DFT results

We ran r²SCAN on Cu3Sn (P63/mmc) (uniaxial strain ∥ [1-100]: +3%) and found that its lowest optical-branch frequency at the BZ center (negative for an imaginary mode) is 82.36 cm^-1.
When CdNa2O6Se2 (R-3m) is calculated with MACE-MPA-0 (machine-learned potential), the lowest optical-branch frequency at the BZ center (negative for an imaginary mode) is -130.3 cm^-1.
We ran MACE-MPA-0 (machine-learned potential) on HgCd3S3Se (P3m1) and found that its lowest optical-branch frequency at the BZ center (negative for an imaginary mode) is 25.54 cm^-1.
We ran PBE+D4 on AsCuLi2 (Fm-3m) and found that its lowest optical-branch frequency at the BZ center (negative for an imaginary mode) is 76.04 cm^-1.
We ran PBEsol on ordered Hf0.5Zr0.5Se2 (I-4m2) (at 4.5 GPa) and found that its lowest optical-branch frequency at the BZ center (negative for an imaginary mode) is 55.11 cm^-1.
When As2AuY (P4/nmm) is calculated with SevenNet-0 (machine-learned potential), the lowest optical-branch frequency at the BZ center (negative for an imaginary mode) is -79.07 cm^-1.
We ran MACE-MPA-0 (machine-learned potential) on SrFe2SnO6 (P4/mmm) and found that its lowest optical-branch frequency at the BZ center (negative for an imaginary mode) is -171.4 cm^-1.
When CuIr (P-6m2) is calculated with PBEsol, the lowest optical-branch frequency at the BZ center (negative for an imaginary mode) is 107.1 cm^-1.
When CaCuOS (Cmcm) is calculated with MACE-MPA-0 (machine-learned potential) (remark: doubtful: it relaxed to a cell whose proportions differ from the given one's by over 8%), the lowest optical-branch frequency at the BZ center (negative for an imaginary mode) is -47.10 cm^-1.
When ordered Cs0.5K0.5Br (P-3m1) is calculated with PBE, the lowest optical-branch frequency at the BZ center (negative for an imaginary mode) is 47.22 cm^-1 and the average high-frequency dielectric constant is 2.533.
When ordered In0.5Ga0.5P (P3m1) ((0001) biaxial strain, ε = -3%) is calculated with MACE-MPA-0+D3(BJ) (machine-learned potential), the lowest optical-branch frequency at the BZ center (negative for an imaginary mode) is 41.76 cm^-1.
We ran PET-OMat-S+D3(BJ) (machine-learned potential) on 2H-tungsten(IV) selenide ((0001) biaxial strain, ε = -2%) and found that its lowest optical-branch frequency at the BZ center (negative for an imaginary mode) is 21.68 cm^-1.
We ran MACE-MPA-0 (machine-learned potential) on lithium niobite (P63/mmc) ((0001) biaxial strain, ε = +1%) and found that its lowest optical-branch frequency at the BZ center (negative for an imaginary mode) is 61.39 cm^-1.
When MgMnSeTe (Pmm2) is calculated with r²SCAN (remark: not the ground state), the lowest optical-branch frequency at the BZ center (negative for an imaginary mode) is 63.62 cm^-1.
We ran PBEsol on tetragonal zirconium(IV) oxide ((110) biaxial strain, ε = -2%) and found that its lowest optical-branch frequency at the BZ center (negative for an imaginary mode) is 138.5 cm^-1, its average high-frequency dielectric constant is 5.652 and its static refractive index n(0) averaged over directions is 2.377. Measurements on ZrO2 (tetragonal, P42/nmc) find a refractive index of 2.05 (film, visible region, approximate). Measurements on unstrained ZrO2 (tetragonal, P42/nmc) find an electronic permittivity of 4.9 (orientation average).
We ran PBEsol on Ge3SiO8 (Cmmm) and found that its lowest optical-branch frequency at the BZ center (negative for an imaginary mode) is 167.5 cm^-1, its average high-frequency dielectric constant is 4.130 and its static refractive index n(0) averaged over directions is 2.032.
When Sc2InAlN4 (P2/m) is calculated with LDA, the lowest optical-branch frequency at the BZ center (negative for an imaginary mode) is 151.2 cm^-1, the average high-frequency dielectric constant is 8.434 and the static refractive index n(0) averaged over directions is 2.904.
We ran LDA on marcasite-type RuP2 (Pnnm) (+1% uniaxial strain along [100]) and found that its lowest optical-branch frequency at the BZ center (negative for an imaginary mode) is 192.0 cm^-1.
When BrI2Tl3 (P-6m2) is calculated with PBE, the lowest optical-branch frequency at the BZ center (negative for an imaginary mode) is 20.40 cm^-1 and the average high-frequency dielectric constant is 5.093.
When Ag3InLi4S4 (P-43m) is calculated with LDA, the lowest optical-branch frequency at the BZ center (negative for an imaginary mode) is 35.33 cm^-1.
We ran MACE-MPA-0 (machine-learned potential) on B2In3N8Sc3 (P3m1) and found that its lowest optical-branch frequency at the BZ center (negative for an imaginary mode) is -283.9 cm^-1.
We ran Stillinger-Weber (force field) on Cd6HgSeTe6 (Cm) and found that its lowest optical-branch frequency at the BZ center (negative for an imaginary mode) is 43.17 cm^-1.
We ran rVV10 on IPZn2 (P-6m2) (at 0.5 GPa) and found that its lowest optical-branch frequency at the BZ center (negative for an imaginary mode) is -34.35 cm^-1.
When Al3Pt2 (P-3m1) (ε_biax = -2.4% in the (0001) plane, all other strains zero) is calculated with PBEsol, the lowest optical-branch frequency at the BZ center (negative for an imaginary mode) is 123.9 cm^-1.